Simulation summary

gas-phase dissociative electron attachment e⁻ + Ti(OMe)4(AsH3) → Ti(OMe)3(AsH3)⁻ + OCH3 by ωB97M-V//ωB97X-D3(BJ) (remark: not checked against measurements; a ground state's spin is unsure) -> thermodynamic threshold energy at 0 K 3.65 eV
gas-phase dissociative ionization e⁻ + Y(NH2)(OEt)2 → Y(OEt)2⁺ + NH2 + 2 e⁻ by PBE0-D3(BJ)//ωB97X-D3(BJ) (remark: not checked against measurements) -> thermodynamic threshold energy at 0 K 9.25 eV
gas-phase dissociative electron attachment e⁻ + Zr(OMe)4(NHMe2) → Zr(OMe)3(NHMe2) + OCH3⁻ by B2GP-PLYP-D3(BJ)//ωB97X-D3(BJ) (remark: not checked against measurements) -> thermodynamic threshold energy at 0 K 3.43 eV
gas-phase dissociative electron attachment e⁻ + B(iPr)3 → B(iPr)2 + iPr⁻ by PBE0-D3(BJ)//ωB97X-D3(BJ) (remark: not checked against measurements) -> thermodynamic threshold energy at 0 K 4.30 eV
gas-phase dissociative ionization e⁻ + YPhCl2 → YPhCl⁺ + Cl + 2 e⁻ by r²SCAN-D4//ωB97X-D3(BJ) (remark: not checked against measurements) -> thermodynamic threshold energy at 0 K 11.09 eV
the gas-phase dissociative ionization e⁻ + ZrF(NMe2) → ZrF + NMe2⁺ (rearranged) + 2 e⁻ by r²SCAN-D4//ωB97X-D3(BJ) (remark: not checked against measurements; a ground state's spin is unsure) -> thermodynamic threshold energy at 0 K 9.84 eV
gas-phase dissociative ionization e⁻ + S(OiPr)2 → S(OiPr)⁺ + OiPr + 2 e⁻ by r²SCAN-D4//ωB97X-D3(BJ) (remark: not checked against measurements) -> thermodynamic threshold energy at 0 K 10.81 eV
gas-phase dissociative ionization e⁻ + MnCp(CO)(PH3) → Mn(CO)(PH3) + Cp⁺ + 2 e⁻ by ωB97M-V//ωB97X-D3(BJ) (remark: not checked against measurements; a ground state's spin is unsure) -> thermodynamic threshold energy at 0 K 12.17 eV
gas-phase dissociative electron attachment e⁻ + S(OiPr)2 → S(OiPr) + OiPr⁻ by CCSD(T)//ωB97X-D3(BJ) (remark: not checked against measurements) -> thermodynamic threshold energy at 0 K 1.01 eV
gas-phase dissociative electron attachment e⁻ + Al(CH2tBu)Cl2 → AlCl2⁻ + CH2tBu by CCSD(T)//ωB97X-D3(BJ) (remark: not checked against measurements) -> thermodynamic threshold energy at 0 K 1.11 eV
gas-phase dissociative electron attachment e⁻ + MoCpCl2 → MoCpCl + Cl⁻ by CCSD(T)//ωB97X-D3(BJ) (remark: not checked against measurements) -> thermodynamic threshold energy at 0 K 0.31 eV
the gas-phase dissociative ionization e⁻ + SbH(iPr)2 → SbH(iPr)⁺ (rearranged) + iPr + 2 e⁻ by ωB97M-V//ωB97X-D3(BJ) (remark: not checked against measurements) -> thermodynamic threshold energy at 0 K 9.76 eV
the gas-phase dissociative ionization e⁻ + HfCl4(CO) → HfCl3(CO) + Cl⁺ + 2 e⁻ by CCSD(T)//ωB97X-D3(BJ) (remark: not checked against measurements) -> thermodynamic threshold energy at 0 K 17.68 eV
the gas-phase dissociative electron attachment e⁻ + Zr(MeCp)Me → Zr(MeCp)⁻ + CH3 by CCSD(T)//ωB97X-D3(BJ) (remark: not checked against measurements) -> thermodynamic threshold energy at 0 K 2.28 eV
gas-phase dissociative electron attachment e⁻ + AsMe2Ph → AsMePh + CH3⁻ by CCSD(T)//ωB97X-D3(BJ) (remark: not checked against measurements) -> thermodynamic threshold energy at 0 K 2.61 eV
gas-phase ion-pair formation e⁻ + IrCp(NCMe) → Ir(NCMe)⁺ + Cp⁻ + e⁻, NCMe: acetonitrile by PBE0-D3(BJ)//ωB97X-D3(BJ) (remark: not checked against measurements) -> thermodynamic threshold energy at 0 K 9.90 eV
gas-phase dissociative electron attachment e⁻ + SeMe(NHtBu) → SeMe⁻ + NHtBu by B2GP-PLYP-D3(BJ)//ωB97X-D3(BJ) (remark: not checked against measurements) -> thermodynamic threshold energy at 0 K 0.62 eV
free-electron attachment to vapor-phase ScCl3(PH3) releasing one chlorine atom and leaving ScCl2(PH3)⁻ as a loosely bound adduct of its fragments by ωB97M-V//ωB97X-D3(BJ) (remark: not checked against measurements) -> thermodynamic threshold energy at 0 K 4.35 eV
gas-phase dissociative electron attachment e⁻ + SePhCl → SeCl⁻ + Ph by r²SCAN-D4//ωB97X-D3(BJ) (remark: not checked against measurements) -> thermodynamic threshold energy at 0 K 0.58 eV
the gas-phase dissociative electron attachment e⁻ + Nb(iPr)F4 → NbF4 + iPr⁻ by ωB97M-V//ωB97X-D3(BJ) (remark: not checked against measurements) -> thermodynamic threshold energy at 0 K 2.35 eV
gas-phase dissociative ionization e⁻ + Pt(MeCp)Me2(NH2) → Pt(MeCp)Me2 + NH2⁺ + 2 e⁻ by B2GP-PLYP-D3(BJ)//ωB97X-D3(BJ) (remark: not checked against measurements) -> thermodynamic threshold energy at 0 K 13.28 eV
gas-phase dissociative electron attachment e⁻ + CoF(iPr-amd) → Co(iPr-amd) + F⁻, iPr-amd: N,N'-diisopropylacetamidinato by r²SCAN-D4//ωB97X-D3(BJ) (remark: not checked against measurements) -> thermodynamic threshold energy at 0 K 2.37 eV
the gas-phase ion-pair formation e⁻ + SbCl2(NMe2) → SbCl2⁻ + NMe2⁺ (rearranged) + e⁻ by r²SCAN-D4//ωB97X-D3(BJ) (remark: not checked against measurements; a ground state's spin is unsure) -> thermodynamic threshold energy at 0 K 6.43 eV
gas-phase dissociative ionization e⁻ + InCl2(NMe3) → InCl(NMe3) + Cl⁺ + 2 e⁻ by CCSD(T)//ωB97X-D3(BJ) (remark: not checked against measurements) -> thermodynamic threshold energy at 0 K 15.26 eV
gas-phase dissociative electron attachment e⁻ + Sc(NHMe)3 → Sc(NHMe)2⁻ + NHMe by B2GP-PLYP-D3(BJ)//ωB97X-D3(BJ) (remark: not checked against measurements) -> thermodynamic threshold energy at 0 K 3.40 eV
gas-phase dissociative ionization e⁻ + HfCpBr2 → HfCpBr + Br⁺ + 2 e⁻ by CCSD(T)//ωB97X-D3(BJ) (remark: not checked against measurements; a ground state's spin is unsure) -> thermodynamic threshold energy at 0 K 16.23 eV
the gas-phase dissociative ionization e⁻ + Sn(OH)(Me-amd) → Sn(OH)⁺ + Me-amd + 2 e⁻, Me-amd: N,N'-dimethylacetamidinato by CCSD(T)//ωB97X-D3(BJ) (remark: not checked against measurements) -> thermodynamic threshold energy at 0 K 10.30 eV
the gas-phase dissociative electron attachment e⁻ + MnCp(CO)(NCMe) → Mn(CO)(NCMe)⁻ + Cp, NCMe: acetonitrile by ωB97M-V//ωB97X-D3(BJ) (remark: not checked against measurements; a ground state's spin is unsure; spin-contaminated) -> thermodynamic threshold energy at 0 K 2.32 eV
the gas-phase dissociative electron attachment e⁻ + MgCl(OtBu) → MgCl + OtBu⁻ by CCSD(T)//ωB97X-D3(BJ) (remark: not checked against measurements) -> thermodynamic threshold energy at 0 K 2.41 eV
gas-phase dissociative ionization e⁻ + SiCl3(hmds) → SiCl2(hmds)⁺ (rearranged) + Cl + 2 e⁻, hmds: bis(trimethylsilyl)amido by PBE0-D3(BJ)//ωB97X-D3(BJ) (remark: not checked against measurements) -> thermodynamic threshold energy at 0 K 10.04 eV
gas-phase dissociative ionization e⁻ + TiCl3(OEt) → TiCl2(OEt)⁺ + Cl + 2 e⁻ by CCSD(T)//ωB97X-D3(BJ) (remark: not checked against measurements; some of this molecule's thresholds have a large triples correction) -> thermodynamic threshold energy at 0 K 12.06 eV
the gas-phase dissociative electron attachment e⁻ + MoO2(NH2)(iPr-amd) → MoO(NH2)(iPr-amd)⁻ + O, iPr-amd: N,N'-diisopropylacetamidinato by ωB97M-V//ωB97X-D3(BJ) (remark: not checked against measurements) -> thermodynamic threshold energy at 0 K 5.32 eV